clean ($\bar{1}$11) face of ZrO$_{2}$ in the monoclinic phase, Cl atom (in ClOS; bonded to S, and to Zr of the surface) of reacted SOCl2 (split into ClOS (on O and Zr) and Cl (on Zr)), adsorbed at a surface density of 0.75 × 10¹⁴ per cm²; HSE06 ΔSCF on r2SCAN+rVV10 geometries (remark: not checked against measurements; other products may be lower); Cl 2p3/2 core-level shift (CLS) from the line of Cl bound to S in gas-phase SOCl$_{2}$ -2.43 eV
amorphous indium-gallium oxide (1:5 In:Ga), Ga atom (bonded to 4 O; 3.25 Å from the defect) at interstitial H (charge -1; as H on metal; nearest metals Ga at 1.5 Å, Ga at 3.0 Å, Ga at 3.0 Å, Ga at 3.2 Å and Ga at 3.3 Å); HSE06 on r2SCAN geometries (remark: such values missed their lab check; a learned potential made the glass; usually not the lowest form at this charge); C_Q(⁷¹Ga) 13.3 MHz
3C-carborundum, Fe dopant on a Si site, 3C polytype, charge +1, spin 1/2, about D2d symmetry, nucleus: C with 1 Fe at 1.89 Å and 3 Si at 1.91 to 1.92 Å, 1.89 Å from the atom with the most spin, mean of 4 alike; HSE06 (remark: the ground state is unsure; may be spin-contaminated); A$_{iso}$(¹³C) -43.1 MHz; axial component b of the carbon-13 hyperfine tensor (A∥ = a + 2b) -11.3 MHz; spin-up minus spin-down electron count in the atom's Voronoi cell -0.151 electrons; site-projected net spin of s character (PAW sphere) -0.009 electrons; N$_{p}$↑ − N$_{p}$↓ in the atom's PAW sphere -0.092 electrons
cubic Mg$_{3}$CdTe$_{4}$ (magnesium cadmium telluride) (P$\bar{4}$3m), Ta interstitial, chemically ordered alloy; r2SCAN+rVV10 (remark: this charge state isn't settled); minimum Ta–Te interatomic distance in charge state 0 2.83 Å; minimum Ta–Te interatomic distance in charge state -1 2.80 Å
bare Rh(111), surface Rh atom (bonded to 9 Rh, and to Co of the adsorbate; level with the adsorbate-free surface's top heavy atom) beside intact adsorbed CoCp2, coverage 1.01 per nm²; r2SCAN+rVV10 (remark: partly dissociated, with a bond stretched by over 18%; includes a rearrangement of the slab); smallest bonded Rh–Rh distance 2.62 Å; length of the longest rhodium–rhodium bond 2.79 Å; d(Rh–Co_ads) 2.39 Å
(001)Si/Si$_{4}$O$_{5}$N$_{2}$ structure, Si atom (bonded to 4 Si at 2.31 to 2.35 Å; 2.8 Å from the defect's centre; 5.1 Å into the Si from the interface) at interstitial H (charge +1; 5.4 Å into the Si from the interface) in a stack; PBEsol ΔSCF on HSE06 geometries (remark: atoms' shifts narrowly missed their lab check; one small model of the interface; the frozen core made Si's shifts 12% too large in test molecules); change in the same atom's Si 2p binding energy on introducing the defect 0.35 eV; Si 2p initial-state shift referenced to the same atom without the defect 0.36 eV; final-state contribution to the Si 2p core-level shift relative to the same atom without the defect -0.01 eV
α-cristobalite SiO$_{2}$(101) surface with 4.9 single silanol groups per nm², N atom (in C10H31N5Ta; bonded to H, 2 C and Ta) of reacted Ta(NMe2)5 (turned into C10H31N5Ta (with H from the slab, on O)), adsorbed at a surface density of 0.61 × 10¹⁴ per cm²; PBEsol ΔSCF on r2SCAN+rVV10 geometries (remark: not checked against measurements; other products may be lower); nitrogen 1s core-level binding-energy shift relative to N bonded to 2 C and Ta in gaseous Ta[N(CH3)2]5, mean of 5 atoms of this kind 2.08 eV
cubic yttrium(III) oxide, Sn dopant on an Y site, charge -2, spin 1/2, on the Y site with 6 O at a mean 2.28 Å, about C3 symmetry, nucleus: O with 3 Y at 2.16 to 2.26 Å, 2.84 Å from the atom with the most spin, mean of 3 alike; DD-PBE0 on HSE06 geometries (remark: this charge is never the stable one); ¹⁷O hyperfine coupling (A$_{xx}$ + A$_{yy}$ + A$_{zz}$)/3 -25.5 MHz; anisotropic ¹⁷O hyperfine coupling constant b (A∥ = a + 2b) -4.18 MHz; ¹⁷O NQCC -1.50 MHz; spin-up minus spin-down electron count in the atom's Voronoi cell 0.042 electrons
6-atom magnesium nucleus on the clean monoclinic HfO$_{2}$($\bar{1}$11) surface, most stable three-dimensional or standing geometry; r2SCAN+rVV10; shortest Mg-Mg internuclear distance in the cluster 2.87 Å; closest contact with a surface O atom 1.93 Å; net Hirshfeld spin moment of the cluster 0.3 μB; cluster–support adhesion energy, E$_{adh}$ (gas-phase cluster fixed in the adsorbed geometry as reference, positive for binding) 5.70 eV
amorphous multicomponent oxide with In, Ga and Zn cations in a mole ratio of 3:1:1, Zn atom (bonded to 5 O at 1.98 to 2.17 Å), defect-free, melt-quenched sample 7; r2SCAN with semicore states (remark: such values missed their lab check; a learned potential made the glass); C_Q(⁶⁷Zn) 24.4 MHz
tetragonal (P42/nmc) ZrO2 with Lu on 6.25% of the cation sites and compensating vacancies on 1.56% of the O sites, clamped to the polar phase's (111) plane at +2% biaxial strain, in its own lowest orientation, one quasi-random Zr30Lu2O63 cell; HSE06 on r2SCAN+rVV10 geometries (remark: not checked against measurements); calculated E$_{g}$ (counting any defect levels) 5.6 eV
thermal ALD of ScSi on Sc/Si-terminated ScSi(010) (axes c < a < b) from Sc(MeCp)3, then SiH2Cl2, doses: 10 Pa for 2 s then 100 Pa for 10 s, with 5 s purges; a mean-field microkinetic model on optB88-vdW//rev-vdW-DF2 (worse than guessing on published processes) (remark: this model missed its lab check; the model has no silicide that is richer in Si; growth from the precursor alone may be false; the precursor already loosens a ligand as it lands; the model has no sink for the precursor's carbon, so any that stays limits growth; no growth of ScSi, with solid SiC favoured; that may be false, as this functional puts deposition too far uphill); net areal density of Sc atoms added per cycle at 200 °C 0.00 atoms/nm²; net areal density of Sc atoms added per cycle at 300 °C 0.00 atoms/nm²; net areal density of Sc atoms added per cycle at 400 °C 0.00 atoms/nm²